{"formula": "Mg₂La₃Au₃Sn (010) surface", "sg": "Amm2", "case": "6.5 Å slab", "xc": "HSE06", "DOS near EF (about ±0.2 eV) [states/eV per atom]": 0.836}
{"formula": "ScTi2Sb", "sg": "Cmcm", "case": "(010) surface, 9.8 Å film", "xc": "r²SCAN", "DOS near EF (about ±0.2 eV) [states/eV per atom]": 1.448}
{"formula": "Hf₂IrPd", "case": "(001) thin film, about 9 Å thick, orientation given in the ordered crystal's axes, with rhodium in place of the outermost iridium", "xc": "PBEsol", "DOS near EF (about ±0.2 eV) [states/eV per atom]": 0.727}
{"formula": "Ru₃Co₂Cu", "sg": "Amm2", "xc": "LDA", "DOS near EF (about ±0.2 eV) [states/eV per atom]": 1.233, "spin polarization around the Fermi energy [%]": 1.58, "highest spin magnetic moment among all atomic sites [μB]": 1.025}
{"formula": "NpRh2Ge2", "sg": "I4/mmm", "xc": "r²SCAN", "DOS near EF (about ±0.2 eV) [states/eV per atom]": 0.485, "spin polarization around the Fermi energy [%]": 14.60, "highest spin magnetic moment among all atomic sites [μB]": 3.862}
{"formula": "SrPd₂GaSi (100) surface", "sg": "P4/nmm", "case": "8.6 Å slab", "xc": "r²SCAN", "remark": "doubtful", "DOS near EF (about ±0.2 eV) [states/eV per atom]": 0.587}
{"formula": "TiTa2Ru4Al", "case": "(110) film, about 9 Å thick", "xc": "PBEsol", "DOS near EF (about ±0.2 eV) [states/eV per atom]": 0.580}
{"formula": "CuAu₅Sn₄", "case": "(110) thin film, roughly 12 Å in thickness, outermost Sn sites occupied by Si", "xc": "r²SCAN", "DOS near EF (about ±0.2 eV) [states/eV per atom]": 0.402}
{"formula": "Nb4MoGe3", "sg": "I4/mcm", "case": "(101) surface, 11.3 Å film", "xc": "r²SCAN", "DOS near EF (about ±0.2 eV) [states/eV per atom]": 0.492}
{"formula": "Cu₂SiTe₃ (100) surface", "sg": "Imm2", "case": "6.3 Å slab", "xc": "vdW-DF3-opt1", "DOS near EF (about ±0.2 eV) [states/eV per atom]": 0.831}
{"formula": "RhPt₃In (001) surface", "sg": "Cmcm", "case": "3.9 Å slab", "xc": "PBEsol", "DOS near EF (about ±0.2 eV) [states/eV per atom]": 1.164}
{"formula": "Ca₅Zn₄Ge (110) surface", "sg": "P4/mmm", "case": "5.1 Å slab", "xc": "HSEsol", "DOS near EF (about ±0.2 eV) [states/eV per atom]": 0.446}
{"formula": "CaLaCuGa (110) surface", "sg": "F-43m", "case": "10.2 Å slab", "xc": "HSE06", "DOS near EF (about ±0.2 eV) [states/eV per atom]": 0.359}
{"formula": "Ag₇Cu₃ (101) surface", "sg": "P4/mmm", "case": "8.5 Å slab", "xc": "TASK", "DOS near EF (about ±0.2 eV) [states/eV per atom]": 0.275}
{"formula": "Ta₃Pd", "sg": "Cmmm", "xc": "r2SCAN+SOC", "DOS near EF (about ±0.2 eV) [states/eV per atom]": 0.952, "average vF [10⁵ m/s]": 3.962}
{"formula": "Sc₂Au₄ZnGa (11-20) surface", "sg": "R-3m", "case": "9.2 Å slab", "xc": "HSE06", "DOS near EF (about ±0.2 eV) [states/eV per atom]": 0.468}
{"formula": "Ta₂Ru (101) surface", "sg": "P4/mmm", "case": "12.1 Å slab", "xc": "HISS+SOC", "DOS near EF (about ±0.2 eV) [states/eV per atom]": 0.488}
{"formula": "YNi₂Cu₄", "case": "(101) thin film, about 8 Å thick, orientation given in the ordered crystal's axes, with gold in place of the outermost copper", "xc": "HSE06", "DOS near EF (about ±0.2 eV) [states/eV per atom]": 0.364}
{"formula": "Nb2FeGa3", "sg": "P63/mmc", "case": "(10-10) surface, 8.7 Å film", "xc": "r²SCAN", "DOS near EF (about ±0.2 eV) [states/eV per atom]": 0.560, "spin polarization around the Fermi energy [%]": -9.42}
{"formula": "Sc₃CuZn₃Si₂ (10-10) surface", "sg": "P-62m", "case": "22.1 Å slab", "xc": "HSE06", "DOS near EF (about ±0.2 eV) [states/eV per atom]": 0.277}
{"formula": "BaHg₂ (110) surface", "sg": "Imma", "case": "6.5 Å slab", "xc": "PBEsol", "DOS near EF (about ±0.2 eV) [states/eV per atom]": 0.849}
{"formula": "YNi2Al2", "sg": "I4/mmm", "case": "(100) surface, 4.0 Å film", "xc": "PBEsol", "DOS near EF (about ±0.2 eV) [states/eV per atom]": 0.671}
{"formula": "CoCuSn₂ (10-10) surface", "sg": "P-3m1", "case": "3.4 Å slab", "xc": "PBEsol", "DOS near EF (about ±0.2 eV) [states/eV per atom]": 1.174, "spin polarization around the Fermi energy [%]": -54.84, "highest spin magnetic moment among all atomic sites [μB]": 0.670}
{"formula": "Mn₂FePdNi₂ (110) surface", "sg": "P4mm", "case": "7.7 Å slab", "xc": "r²SCAN", "DOS near EF (about ±0.2 eV) [states/eV per atom]": 0.482, "spin polarization around the Fermi energy [%]": -44.31, "highest spin magnetic moment among all atomic sites [μB]": 4.266}
{"formula": "ZrSnS₂Te₂", "sg": "Pm", "case": "2D sheet, thickness of 2 layers", "xc": "HSE06+D3(BJ)", "DOS near EF (about ±0.2 eV) [states/eV per atom]": 0.206}
{"formula": "BaPdGe₂", "sg": "R-3m", "xc": "LDA", "DOS near EF (about ±0.2 eV) [states/eV per atom]": 0.363, "average vF [10⁵ m/s]": 5.564}
{"formula": "Mn₄GaAl (100) surface", "sg": "Cmmm", "case": "3.9 Å slab", "xc": "HISS", "DOS near EF (about ±0.2 eV) [states/eV per atom]": 0.479, "spin polarization around the Fermi energy [%]": -8.06, "highest spin magnetic moment among all atomic sites [μB]": 4.014}
{"formula": "FeAl₆Si₂ (10-10) surface", "sg": "P-62m", "case": "17.3 Å slab", "xc": "r²SCAN", "DOS near EF (about ±0.2 eV) [states/eV per atom]": 0.260}
{"formula": "SrAu₂P", "sg": "I-4m2", "xc": "rVV10", "DOS near EF (about ±0.2 eV) [states/eV per atom]": 0.481, "average vF [10⁵ m/s]": 4.034}
{"formula": "Au₃Ag₆In₂", "case": "(001) thin film, film thickness ~10 Å, plane indexed on the ordered lattice", "xc": "HISS", "remark": "doubtful", "DOS near EF (about ±0.2 eV) [states/eV per atom]": 0.246}
{"formula": "YCuPb", "case": "(10-10) film, about 8 Å thick, with Ni for the outermost Cu", "xc": "PBEsol", "DOS near EF (about ±0.2 eV) [states/eV per atom]": 0.767}
{"formula": "Pt₂AuZn₇", "sg": "P3m1", "xc": "r2SCAN+D3(BJ)-ATM+SOC", "DOS near EF (about ±0.2 eV) [states/eV per atom]": 0.283}